First-principles data

r²SCAN gives the hafnium titanium carbide HfTi2C2 in R-3m a formation energy from the elements of -0.9 eV atom⁻¹.
GGA-PBEsol gives Hf3TiP5 in Cm a formation energy from the elements of -1.1 eV atom⁻¹.
SevenNet-0 (machine-learned potential) gives intermetallic MnFe7Pt3Ni3 in P4mm a formation energy from the elements of -0.1 eV atom⁻¹.
GGA-PBEsol gives intermetallic Ti2Ru4PtAl3 in R3m a formation energy from the elements of -0.9 eV atom⁻¹.
vdW-DF2 gives intermetallic V4Cr3Mo2 in Cm a formation energy from the elements of -0.1 eV atom⁻¹.
r2SCAN+rVV10 gives TlAsTe2 in R3m a formation energy from the elements of -0.1 eV atom⁻¹.
MS-PBEl gives InGa2P2Sb in Cm (remark: doubtful: it includes the strain energy of another functional's geometry) a formation energy from the elements of -0.2 eV atom⁻¹.
HSE06+D3(BJ) predicts that Zr2Pt3Se10 in C2/m (remark: doubtful: it includes the strain energy of another functional's geometry) has a formation energy from the elements of -0.8 eV atom⁻¹.
MACE-MPA-0 (machine-learned potential) predicts that intermetallic Hf3Zr3CoIn2 in P-62m has a formation energy from the elements of -0.2 eV atom⁻¹.
r2SCAN+D3(BJ) predicts that ordered HfPtS1.5Se2.5 in Cm has a formation energy from the elements of -1.0 eV atom⁻¹.
PET-OMat-S (machine-learned potential) predicts that intermetallic PdNi2AuIn6 in Pm has a formation energy from the elements of -0.2 eV atom⁻¹.
RPA@PBEsol gives intermetallic Ti4Mo2CoNi in I4/mmm (remark: doubtful: it includes the strain energy of another functional's geometry) a formation energy from the elements of -0.2 eV atom⁻¹.
SOGGA gives K2NaBP2 in C2/m a formation energy from the elements of -0.3 eV atom⁻¹.
GGA-PBEsol gives intermetallic Eu4Zn7CuGa8 in I-42m (remark: not the ground state) a formation energy from the elements of -0.4 eV atom⁻¹.
r2SCAN-L gives the tantalum aluminum sulfide Ta4AlS8 in F-43m (remark: doubtful: it includes the strain energy of another functional's geometry) a formation energy from the elements of -1.2 eV atom⁻¹.
r²SCAN gives the scandium chromium carbide Sc2CrC2 in C2/m a formation energy from the elements of -0.5 eV atom⁻¹.
PBEsol+D3 gives KCdFCl2 in P2_1/m (remark: doubtful: it includes the strain energy of another functional's geometry) a formation energy from the elements of -1.9 eV atom⁻¹.
SCAN gives K2CdGeS4 in I-42m (remark: doubtful: it includes the strain energy of another functional's geometry) a formation energy from the elements of -1.0 eV atom⁻¹.
SOGGA gives intermetallic Ru3RhAl4 in P4/mmm (remark: doubtful: it includes the strain energy of another functional's geometry) a formation energy from the elements of -0.7 eV atom⁻¹.
r²SCAN gives ZrHf2SeS5 in Cm (remark: doubtful: it includes the strain energy of another functional's geometry) a formation energy from the elements of -1.8 eV atom⁻¹.
GGA-PBEsol gives LaFe2AsN in Cmcm a formation energy from the elements of -0.8 eV atom⁻¹.
BLYP gives intermetallic MoCu in P4/mmm (remark: doubtful: it includes the strain energy of another functional's geometry) a formation energy from the elements of 0.3 eV atom⁻¹.
GGA-PBEsol gives Ba4IrRh3Sb4F4 in I-42m a formation energy from the elements of -1.9 eV atom⁻¹.
HSE gives AgZnPS3O in P1 a formation energy from the elements of -0.8 eV atom⁻¹.